Computed values

Within r²SCAN+rVV10, the etch step (*O)(*Si)(*SiF)SiF + F2(g) → (*O)(*Si)SiF2 + *SiF2 (F2 breaking the Si-Si dimer bond; O inserted in one of its back bonds) on Si(100)(2×1) with two F atoms per dimer (one on each Si) (1.18 nm² cell) is found to have a length of the new Si-F bond in the product (shorter of two) of 1.57 Å and a length of the new Si-F bond in the product (longer of two) of 1.59 Å.